Simulation summary

DFT-PBEsol run on O diffusion along the coincidence interface of Cu(111) with C-terminated 3C-SiC(-1-1-1), domain-matched at 13:9 surface unit cells, 13.9° twist, SiC carrying strains of -1.4% and -1.4% (remark: the same calculation in r2SCAN missed its lab check; an idealized interface) finished: activation energy Q for diffusion parallel to [-101], incl. any defect formation = 1.63 eV, activation energy Q for diffusion parallel to [1-21], incl. any defect formation = 1.63 eV, activation energy in the easiest direction minus the bulk value = 1.06 eV, activation energy in the easiest direction minus the bulk value, plus the segregation energy = -0.07 eV
RPBE run on Be interface diffusion at the Rh(111) ∥ α-quartz SiO2(0001) CSL interface (O-terminated), domain-matched at 13:4 surface unit cells, 13.9° twist, SiO2 carrying strains of -1.5% and -1.5% (remark: the same calculation in r2SCAN missed its lab check; an idealized interface) finished: activation energy Q for diffusion parallel to [-101], incl. any defect formation = 1.27 eV, activation energy Q for diffusion parallel to [1-21], incl. any defect formation = 1.27 eV, activation energy in the easiest direction minus the bulk value = -1.51 eV, activation energy in the easiest direction minus the bulk value, plus the segregation energy = -4.49 eV
RPBE run on nitrogen migration along a Σ5 [001](210) symmetric tilt grain boundary of bcc-W (remark: the same calculation in r2SCAN missed its lab check) finished: activation energy Q for diffusion parallel to [001], incl. any defect formation = 0.92 eV, activation energy Q for diffusion parallel to [1-20], incl. any defect formation = 1.84 eV, activation energy in the easiest direction minus the bulk value = 0.24 eV, activation energy in the easiest direction minus the bulk value, plus the segregation energy = -2.52 eV
RPBE run on grain-boundary diffusion of N in the Σ9 (221)[1-10] symmetric tilt boundary of bcc Mo (remark: the same calculation in r2SCAN missed its lab check) finished: activation energy Q for diffusion parallel to [1-10], incl. any defect formation = 1.29 eV, activation energy Q for diffusion parallel to [11-4], incl. any defect formation = 2.03 eV, activation energy in the easiest direction minus the bulk value = 0.61 eV, activation energy in the easiest direction minus the bulk value, plus the segregation energy = -1.61 eV
DFT-r2SCAN run on diffusion of Mn along the fcc Ir Σ5 (210)[001] symmetric tilt GB (remark: this method missed its lab check) finished: activation energy Q for diffusion parallel to [001], incl. any defect formation = 2.72 eV, activation energy Q for diffusion parallel to [1-20], incl. any defect formation = 2.88 eV, activation energy in the easiest direction minus the bulk value = -1.56 eV, activation energy in the easiest direction minus the bulk value, plus the segregation energy = -1.67 eV
RPBE run on interfacial diffusion of P at the Cu(111)/β-Si3N4(0001) coincidence interface, domain-matched at 9:1 surface unit cells, 0° twist, Si3N4 carrying strains of -0.3% and -0.3% (remark: the same calculation in r2SCAN missed its lab check; an idealized interface) finished: activation energy Q for diffusion parallel to [-101], incl. any defect formation = 1.23 eV, activation energy Q for diffusion parallel to [1-21], incl. any defect formation = 1.23 eV
rev-vdW-DF2 run on C diffusion in bulk Cu (remark: the same calculation in r2SCAN missed its lab check) finished: activation energy for diffusion (including any defect formation energy) = 1.08 eV
RPBE run on Zn diffusion in bulk fcc Rh (remark: the same calculation in r2SCAN missed its lab check) finished: activation energy for diffusion (including any defect formation energy) = 3.24 eV